According to LAK on r2SCAN geometries, an In atom (bonded to 6 O; 3.98 Å from the defect) at an O vacancy holding two H (charge 0; as two H on metals; the missing O was bonded to 3 In and 1 Zn; nearest metals In at 2.1 Å, In at 2.3 Å, Zn at 2.3 Å, In at 2.4 Å and Zn at 2.9 Å) in amorphous InGaZnO4 (remark: such values missed their lab check, which had only other elements; a learned potential made the glass; includes a lasting rearrangement of the glass) has a ¹¹⁵In NMR quadrupolar coupling parameter C_Q of -117 MHz.